Simulation summary

- Hf4AlC3 (P63/mmc), -0.5% biaxial strain in the (11-20) plane: DFT (r2SCAN) strain normal to the (11-20) plane 0.225 %
- MnFeCo4Ga2 (R3m, no. 160), +1.2% (11-20) biaxial strain: DFT-PBEsol strain normal to the (11-20) plane -0.823 %
- Fe5Ge (P-3m1, no. 164), +0.5% (11-20) biaxial strain: DFT-PBEsol strain normal to the (11-20) plane -0.342 %
- MgHg7S4Se4 (P3m1), +1.2% biaxial strain in the (11-20) plane: DFT (r2SCAN) strain normal to the (11-20) plane -1.388 %
- R-phase bismuth ferrite, -2% (11-20) biaxial strain: hybrid DFT (HSE06) strain normal to the (11-20) plane 1.399 %
- Sn3Ge2Si7 (P3m1), +1% biaxial strain in the (11-20) plane: DFT (r2SCAN) strain normal to the (11-20) plane -0.461 %
- tetradymite-type Sb2SeTe2 (R-3m, no. 166), -2% (11-20) biaxial strain: r2SCAN+D3(BJ) strain normal to the (11-20) plane 1.042 %
- Ta2W9Mo (P-3m1, no. 164), +0.8% (11-20) biaxial strain: DFT (r2SCAN) strain normal to the (11-20) plane -0.689 %
- Sn8Ge7Si (P3m1, no. 156), +1% (11-20) biaxial strain: DFT (r2SCAN) strain normal to the (11-20) plane -0.624 %
- Cd5Hg3S8 (P3m1, no. 156), +1.6% (11-20) biaxial strain: DFT (r2SCAN) strain normal to the (11-20) plane -1.796 %
- Ba3SSe2 (P-3m1), -1% biaxial strain in the (11-20) plane: hybrid DFT (HSE06) strain normal to the (11-20) plane 0.746 %
- HfNbCGe (P-3m1, no. 164), +1.2% (11-20) biaxial strain: DFT (r2SCAN) strain normal to the (11-20) plane -0.990 %
- RhCo7 (P-6m2, no. 187), -1.2% (11-20) biaxial strain: DFT (r2SCAN) strain normal to the (11-20) plane 1.344 %
- hexagonal WO3 (P6/mmm), +1% biaxial strain in the (11-20) plane: hybrid DFT (HSE06) strain normal to the (11-20) plane -0.318 %
- W4MoN5 (P-6m2), -1.5% biaxial strain in the (11-20) plane: DFT (r2SCAN) strain normal to the (11-20) plane 1.098 %
- Mg7S2Se2Te3 (R3m, no. 160), -1.5% (11-20) biaxial strain: hybrid DFT (HSE06) strain normal to the (11-20) plane 1.397 %